formula & system & theory & remark & result \\
\hline
amorphous gallium zinc oxide with an atomic Ga:Zn ratio of 2:1 & O atom (bonded to 2 Ga and 1 Zn at 1.83 to 2.01 Å) (the lower in coupling of 2 such), pristine, quenched model 8 & r2SCAN with semicore states & such values missed their lab check; a learned potential made the glass & ¹⁷O C_Q 5.01 MHz \\
amorphous Ga2O3 & O atom (bonded to 3 Ga at 1.84 to 2.00 Å) (the higher in coupling of 2 such), defect-free, quenched sample 8 & LAK on r2SCAN geometries & such values missed their lab check; a learned potential made the glass; the sign means little, as η is near 1 & ¹⁷O C_Q 5.47 MHz \\
amorphous In-Ga oxide (In:Ga = 3:1) & O atom (bonded to 2 In and 1 Ga; 3.74 Å from the defect) at an O vacancy holding one H (charge -1; as H on metal; the missing O was bonded to 3 In and 1 Ga; nearest metals In at 1.9 Å, In at 2.0 Å, Ga at 2.1 Å, In at 2.7 Å and Ga at 3.7 Å) & HSE06 on r2SCAN geometries & such values missed their lab check; a learned potential made the glass; it may ionize in a larger cell; metals trap two of the electrons, and in HSE06 such forms are almost never as stable as charge +1; the sign means little, as η is near 1 & ¹⁷O C_Q -3.59 MHz \\
amorphous 2:1:2 indium-gallium-zinc oxide & O atom (bonded to 1 In and 2 Ga; 3.70 Å from the defect) at interstitial H (charge +1; as a hydroxyl; nearest metals Ga at 2.5 Å, Ga at 2.5 Å, Zn at 2.6 Å, In at 2.7 Å and In at 2.7 Å) & DFT-r2SCAN & such values missed their lab check; a learned potential made the glass; includes a lasting rearrangement of the glass & ¹⁷O C_Q 5.48 MHz; quadrupolar asymmetry 0.05 \\
amorphous InGaZnO4 of low density (4.75 g/cm³) & O atom (bonded to 2 In and 1 Zn; 3.56 Å from the defect) at an O vacancy (charge +2; the missing O was bonded to 2 In and 1 Ga; nearest metals Ga at 2.1 Å, In at 2.3 Å, In at 3.2 Å, In at 3.2 Å and Zn at 4.0 Å) & HSE06 on r2SCAN geometries & such values missed their lab check; a learned potential made the glass; includes a lasting rearrangement of the glass & ¹⁷O C_Q 3.88 MHz \\
amorphous indium gallium oxide with an atomic In:Ga ratio of 1:2 & O atom (bonded to 1 In and 2 Ga; 3.72 Å from the defect) at interstitial H (charge -1; as H on metal; nearest metals Ga at 1.6 Å, Ga at 1.8 Å, Ga at 2.9 Å, Ga at 3.1 Å and In at 3.2 Å) & DFT-r2SCAN & such values missed their lab check; a learned potential made the glass; usually not the lowest form at this charge; includes a lasting rearrangement of the glass & ¹⁷O C_Q 4.16 MHz; quadrupolar asymmetry 0.88 \\
amorphous 5:1:3 indium-gallium-zinc oxide & O atom (bonded to 1 In, 1 Ga and 1 Zn; 2.87 Å from the defect) at an O vacancy holding one H (charge +1; as H on metal; the missing O was bonded to 4 In; nearest metals In at 2.0 Å, In at 2.0 Å, In at 2.3 Å, In at 3.6 Å and In at 3.6 Å) & LAK on r2SCAN geometries & such values missed their lab check; a learned potential made the glass & ¹⁷O C_Q -4.71 MHz \\
amorphous 1:2:1 indium-gallium-zinc oxide & O atom (bonded to 2 Ga and 1 Zn; 3.49 Å from the defect) at interstitial H (charge -1; as a hydroxyl; nearest metals Zn at 2.3 Å, Zn at 2.4 Å, Ga at 2.6 Å, Zn at 2.8 Å and Ga at 3.1 Å) & LAK on r2SCAN geometries & such values missed their lab check; a learned potential made the glass; metals trap two of the electrons, and in HSE06 such forms are almost never as stable as charge +1 & ¹⁷O C_Q 3.74 MHz \\
amorphous 2:1:1 indium-gallium-zinc oxide & O atom (bonded to 2 In and 2 Ga at 1.85 to 2.39 Å), pristine, quenched model 8 & LAK on r2SCAN geometries & such values missed their lab check; a learned potential made the glass & ¹⁷O C_Q -2.93 MHz \\
amorphous In-Ga-Zn oxide (In:Ga:Zn = 1:4:1) & O atom (bonded to 2 In and 2 Ga; 3.86 Å from the defect) at interstitial H (charge -1; as H on metal; nearest metals In at 1.8 Å, Ga at 2.2 Å, Ga at 2.5 Å, Ga at 2.7 Å and In at 2.8 Å) & HSE06 on r2SCAN geometries & such values missed their lab check; a learned potential made the glass; usually not the lowest form at this charge; includes a lasting rearrangement of the glass & ¹⁷O C_Q 4.49 MHz \\
amorphous 3:1:1 indium-gallium-zinc oxide & O atom (bonded to 3 In and 1 Zn; 3.09 Å from the defect) at an O vacancy holding one H (charge +1; as H on metal; the missing O was bonded to 3 In and 1 Zn; nearest metals In at 2.1 Å, In at 2.2 Å, Zn at 2.6 Å, In at 2.7 Å and Zn at 2.9 Å) & DFT-r2SCAN & such values missed their lab check; a learned potential made the glass & ¹⁷O C_Q 1.47 MHz; quadrupolar asymmetry 0.81 \\
amorphous indium gallium oxide with an atomic In:Ga ratio of 1:1 & O atom (bonded to 1 In and 2 Ga at 1.82 to 2.11 Å) (the lower in coupling of 2 such), pristine, quenched model 7 & r2SCAN with semicore states & such values missed their lab check; a learned potential made the glass & ¹⁷O C_Q 5.06 MHz \\
amorphous gallium zinc oxide with an atomic Ga:Zn ratio of 5:1 & O atom (bonded to 3 Ga; 2.51 Å from the defect) at interstitial H (charge -1; as a hydroxyl; nearest metals Ga at 2.5 Å, Zn at 2.6 Å, Ga at 2.7 Å, Zn at 2.8 Å and Ga at 3.0 Å) & DFT-r2SCAN & such values missed their lab check; a learned potential made the glass; metals trap two of the electrons & ¹⁷O C_Q 6.28 MHz; quadrupolar asymmetry 0.36 \\
amorphous indium gallium oxide with an atomic In:Ga ratio of 2:1 & O atom (bonded to 3 In; 3.52 Å from the defect) at interstitial H (charge -1; as H on metal; nearest metals In at 1.9 Å, In at 1.9 Å, Ga at 2.3 Å, In at 3.2 Å and Ga at 3.3 Å) & LAK on r2SCAN geometries & such values missed their lab check; a learned potential made the glass; usually not the lowest form at this charge & ¹⁷O C_Q 4.86 MHz \\
amorphous 1:1:2 indium-gallium-zinc oxide & O atom (bonded to 1 In, 1 Ga and 2 Zn; 3.57 Å from the defect) at an O vacancy (charge +2; the missing O was bonded to 2 In and 2 Zn; nearest metals Zn at 2.3 Å, In at 2.3 Å, In at 2.3 Å, Zn at 2.8 Å and Zn at 3.2 Å) & DFT-r2SCAN & such values missed their lab check; a learned potential made the glass & ¹⁷O C_Q 3.86 MHz; quadrupolar asymmetry 0.79 \\
amorphous indium zinc oxide with an atomic In:Zn ratio of 5:1 & O atom (bonded to 3 In; 3.79 Å from the defect) at interstitial H (charge -1; as a hydroxyl; nearest metals Zn at 2.2 Å, In at 2.3 Å, In at 2.6 Å, In at 2.8 Å and In at 3.4 Å) & DFT-r2SCAN & such values missed their lab check; a learned potential made the glass; it may ionize in a larger cell; metals trap two of the electrons, and in HSE06 such forms are almost never as stable as charge +1 & ¹⁷O C_Q 5.59 MHz; quadrupolar asymmetry 0.22 \\